DFT results

Q: What does rev-vdW-DF2 give for the TiN(100) surface with one Ti atom 2.2 Å below it replaced by Rh?
A: The Δz of Rh from the topmost clean-surface atoms (positive outward) is -2.04 angstrom, the displacement Δr of Rh from its nominal lattice site is 0.16 angstrom, the distance from the rhodium atom to its nearest nitrogen neighbor is 2.14 angstrom, the distance from the rhodium atom to its nearest titanium neighbor is 2.82 angstrom, the partial charge on Rh from Bader analysis is 0.51 e and the maximum atomic displacement d_max in the host is 0.36 angstrom.

Task: estimate the r2SCAN+rVV10//rev-vdW-DF2 result for solid Al2(C12H18N2O2)(Me)4 (C12H18N2O2 has SMILES CC([O-])=CC(C)=NCCN=C(C)C=C(C)[O-]) (crystalline molecular solid, P1̄ symmetry, primitive-cell Z = 1) (remark: the same calculation in rev-vdW-DF2 missed its lab check on differences between like compounds; melting and decomposition are ignored; a very soft mode may overstate the entropy and pressure).
Answer: vapour pressure at 150 °C expressed as log₁₀(p/Pa) -0.2, vapour pressure at 200 °C expressed as log₁₀(p/Pa) 1.9 and vapour pressure at 250 °C expressed as log₁₀(p/Pa) 3.6

Q: What does LAK on r2SCAN geometries give for an O atom (bonded to 1 Ga and 2 Zn; 2.99 Å from the defect) at an O vacancy (charge 0; the missing O was bonded to 1 Ga and 3 Zn; nearest metals Ga at 1.6 Å, Zn at 1.6 Å, Zn at 2.1 Å, Zn at 2.4 Å and Ga at 3.4 Å) in amorphous In-Ga-Zn oxide (In:Ga:Zn = 1:3:6) (remark: such values missed their lab check; a learned potential made the glass)?
A: The ¹⁷O quadrupole coupling constant (C_Q) is 4.54 MHz.

Task: estimate the PBEsol on HSE06 geometries result for a V_O-La_Hf pair in HZO in No. 7 (polar orthorhombic phase, Hf and Zr in alternate (001) planes, charge 0, spin 1/2, on the O site with 2 Hf and 1 Zr at a mean 2.11 Å, about C1 symmetry, nucleus: Zr with 7 O at 2.04 to 2.27 Å, 3.53 Å from the atom with the most spin) (remark: the isotropic part is numerically unsure by about 3 MHz; the isotropic part lacks core polarization).
Answer: ⁹¹Zr isotropic hyperfine coupling constant -15.8 MHz